Computed values

NbCrCa2O6 (P2_1/m, #11) by PBE+U -> magnetic moment 0.0 μB/atom
Ru7Pt (Im-3m) by DFT (LDA) -> magnetic moment 0.0 μB/atom
MoVSe3Te (P3m1, #156) by rev-vdW-DF2 -> magnetic moment 0.1 μB/atom
Cr2IrBa3O9 (P6_3/mmc, #194) by PBE+U -> magnetic moment 0.0 μB/atom
RuHfPb2O6 (I4mm, #107) by DFT (PBE) -> magnetic moment 0.2 μB/atom
SnFe6Ge2Si3 (P3m1, #156) by DFT (r2SCAN) -> magnetic moment 0.9 μB/atom
CoNa5SO2 (P4/mmm, #123), ε_biax = -1.5% in the (001) plane by PBE0 -> magnetic moment 0.2 μB/atom
Cs2Ni3SnF12 (R-3m) by DFT (r2SCAN) -> magnetic moment 0.1 μB/atom